{"formula": "In4GaN4As", "sg": "I-4m2", "xc": "vdW-DF-cx", "DOS within ~0.2 eV of EF [states/eV per atom]": 0.132}
{"formula": "PbVO3", "sg": "P21/m", "case": "no spin", "xc": "PBEsol+SOC", "remark": "doubtful: it includes the strain energy of another functional's geometry", "ΔE with respect to the FM-initialized state [meV per V atom]": 146.4}
{"formula": "ScRhNiSn", "sg": "F-43m", "xc": "PET-OMat-S (machine-learned potential)", "arithmetic mean of the Voigt and Reuss shear moduli [GPa]": 31.03, "Young's modulus (Voigt–Reuss–Hill average) [GPa]": 86.65, "elastic stiffness c11 [GPa]": 207.9, "elastic stiffness c12 [GPa]": 76.19, "elastic stiffness c13 [GPa]": 132.9, "elastic stiffness c33 [GPa]": 151.2}
{"formula": "HfTiZr4Sn4", "sg": "P4/m", "xc": "r2SCAN", "remark": "doubtful", "DOS within ~0.2 eV of EF [states/eV per atom]": 0.818}
{"formula": "Cd3ZnSSe3", "sg": "P3m1", "xc": "SCAN0", "calculated Eg (direct) [eV]": 2.485}
{"formula": "C8H6N2O2Te4", "sg": "P-1", "xc": "HSE06+D3(BJ)", "volume per atom [Å^3/atom]": 13.9}
{"formula": "NTe", "sg": "P-6m2", "xc": "r²SCAN+rVV10", "volume per atom [Å^3/atom]": 14.9}
{"formula": "Ba3Ga4Si2", "sg": "C2/m", "xc": "r2SCAN", "DOS within ~0.2 eV of EF [states/eV per atom]": 0.420}
{"formula": "CsZn2I5", "sg": "C2", "xc": "PBEsol+D3", "remark": "doubtful", "hole effective mass (harmonic mean over directions) [m₀]": 1.098}
{"formula": "PuRh3", "sg": "Pm-3m", "xc": "r²SCAN+SOC", "remark": "doubtful", "DOS within ~0.2 eV of EF [states/eV per atom]": 2.591}
{"formula": "Mg2In2S3Te2", "sg": "P-3m1", "xc": "vdW-DF3-opt1", "remark": "doubtful: it includes the strain energy of another functional's geometry", "enthalpy of formation [eV per atom]": -0.89}
{"formula": "Ta2O5", "sg": "Pbam", "case": "-1% uniaxial strain along [100]", "xc": "PBEsol", "electron band mass [m₀]": 0.69}
{"formula": "VNO2F6", "sg": "Cmmm", "xc": "HSE06+D3", "calculated Eg [eV]": 5.12}
{"formula": "Sr2SnSb2", "sg": "Cmc21", "xc": "r2SCAN", "lowest optical phonon frequency at Γ (imaginary shown as negative) [cm⁻¹]": 39.62}
{"formula": "UCoAl", "sg": "P-62m", "case": "+2.25% biaxial strain in the (0001) plane", "xc": "r2SCAN", "remark": "doubtful: a reported test of magnetic order or of stability may not show what is said of it", "highest spin magnetic moment among all atomic sites [μ_B]": 1.841}
{"formula": "Ti2MnFe", "sg": "P4/mmm", "case": "P4/mmm order with 67% unlike pairs", "xc": "PET-OMat-S (machine-learned potential)", "volume per atom [Å^3/atom]": 13.1}
{"formula": "C20H8O2", "sg": "P21/c", "xc": "r²SCAN+D3(BJ)", "remark": "doubtful", "hole effective mass (harmonic mean over directions) [m₀]": 2.701}
{"formula": "Cr3Pt5", "sg": "P4/mmm", "xc": "HSE06", "DOS within ~0.2 eV of EF [states/eV per atom]": 0.548, "spin polarisation near the Fermi level [%]": 46.46, "highest spin magnetic moment among all atomic sites [μ_B]": 3.522}
{"formula": "Sr2CoPO6", "sg": "Fm-3m", "xc": "BLYP", "total magnetic moment per atom [Bohr magnetons per atom]": 0.40}
{"formula": "Sc5SnSe4", "sg": "I4/m", "xc": "PET-OMat-S (machine-learned potential)", "volume per atom [Å^3/atom]": 21.6}
{"formula": "XeC2O4F2", "sg": "C2/m", "case": "-1.5% biaxial strain in the (100) plane", "xc": "r²SCAN+D3(BJ)", "elastic strain energy [meV/atom]": 0.823, "half-trace of the in-plane stress tensor (compression negative) [GPa]": -0.231}
{"formula": "cubic pyrochlore Ca2Ta2O7", "case": "+1.6% uniaxial strain along [111]", "xc": "HSE06", "calculated Eg [eV]": 3.75}
{"formula": "Pt3Rh2Al", "sg": "Cmmm", "xc": "HISS", "DOS within ~0.4 eV of EF [states/eV per atom]": 0.667}
{"formula": "Cl", "sg": "P21/c", "xc": "QSGW", "calculated Eg [eV]": 6.38}
{"formula": "Au3BiTe4", "sg": "I4/mmm", "xc": "RPA@r²SCAN", "enthalpy of formation [eV per atom]": 0.05}
{"formula": "PtCuO2", "sg": "P2/m", "xc": "PBE0", "calculated Eg (direct) [eV]": 2.471}
{"formula": "Mg2Zn4Se5Te", "sg": "Cm", "case": "+1% biaxial strain in the (100) plane", "xc": "HSE06", "volume per atom [Å^3/atom]": 25.5}
{"formula": "RuCo5", "sg": "P-62m", "xc": "PBEsol", "enthalpy of formation [eV per atom]": 0.09}
{"formula": "RePd5", "sg": "Cmmm", "case": "-2.4% biaxial strain in the (001) plane", "xc": "PBEsol", "volume per atom [Å^3/atom]": 14.1}
{"formula": "NaAg2AlF6", "sg": "Fm-3m", "case": "at 3 GPa", "xc": "GLLB-SC", "remark": "doubtful", "hole effective mass (harmonic mean over directions) [m₀]": 8.062}
{"formula": "TiCl3", "case": "2D sheet, +4% uniaxial strain along a shortest lattice vector, other dimensions held", "xc": "r2SCAN", "VBM depth below vacuum [eV]": 5.73}
{"formula": "S", "sg": "C2/c", "case": "+1.5% shear strain between [010] and [001]", "xc": "rev-vdW-DF2", "hole effective mass (harmonic mean over directions) [m₀]": 0.395, "elastic strain energy [meV/atom]": 0.217, "τ [GPa]": 0.189}